r2SCAN run on Heusler ScAu2In(110) finished: workfunction = 4.23 eV
r2SCAN+rVV10 run on Sc6GaS4(130) [Cmcm] finished: workfunction = 3.16 eV
r2SCAN run on TiVRe2 [Fm-3m], (331) surface finished: workfunction = 4.36 eV
r2SCAN run on Pd4Cu3(101) [C2/m] finished: workfunction = 4.86 eV
PBEsol run on La4GeSe3(105) [I4/mmm] finished: workfunction = 2.74 eV
r2SCAN+rVV10 run on Lu2IrAg(211) [Fm-3m] finished: workfunction = 3.50 eV
r2SCAN+D4 run on Bi2Sb2Te2S(0001) [R-3m] finished: workfunction = 4.77 eV
r2SCAN run on RuIr2(01-11) [P-3m1] finished: workfunction = 5.36 eV